Calculated properties

orthorhombic LiHo(CN2)2 (space group Pbcn, No. 60) | r²SCAN+rVV10 | bulk modulus 53 GPa
ramsdellite MnO2 (space group Pnma, No. 62) | r²SCAN+U | bulk modulus 148 GPa [observed: MnO2 (phase not stated): bulk modulus = 340 GPa (polycrystal, adiabatic, Birch-Murnaghan fit, initial density 4.31 g/cm3, shock-wave Hugoniot)]
BaPbF6 (space group R-3) | r²SCAN+rVV10 | bulk modulus 49 GPa
hexagonal HfBe2 (space group P6/mmm, No. 191) | DFT (r2SCAN) | bulk modulus 131 GPa
hexagonal WOs2Rh2 (space group P63/mmc, No. 194) | DFT (r2SCAN) | bulk modulus 342 GPa
1144-type KCaFe4As4 | DFT (r2SCAN) | bulk modulus 47 GPa
hexagonal YNiP (space group P63/mmc, No. 194) | DFT (r2SCAN) | bulk modulus 132 GPa
rhombohedral Mg2GeO3(TeO3) (space group R-3, No. 148) | r²SCAN+rVV10 | bulk modulus 62 GPa
orthorhombic BaYbCdSb2 (space group Cmc21, No. 36) | DFT (r2SCAN) | bulk modulus 39 GPa
orthorhombic VFeB2 (space group Pmc21, No. 26) | DFT (r2SCAN) | bulk modulus 253 GPa
orthorhombic ordered ThSe1.5S0.5 (space group Pmc21, No. 26) | r²SCAN+rVV10 | bulk modulus 95 GPa
hexagonal In7Si8O16Se7 (space group P-6, No. 174) | r²SCAN+rVV10 | bulk modulus 24 GPa
half-Heusler HfCoSb (space group F-43m, No. 216) | DFT (r2SCAN) | bulk modulus 153 GPa
tetragonal BaTiO3 (space group P41, No. 76), NSP calculation | DFT (r2SCAN) | bulk modulus 115 GPa [observed: BaTiO3 (tetragonal, P4mm): bulk modulus = 177 GPa (polycrystal, 293 K, isotropic average from single-crystal data)]
ThCoAl (space group P-62m) | DFT (r2SCAN) | bulk modulus 113 GPa
ilmenite-type MgMnO3 | r²SCAN+U | bulk modulus 181 GPa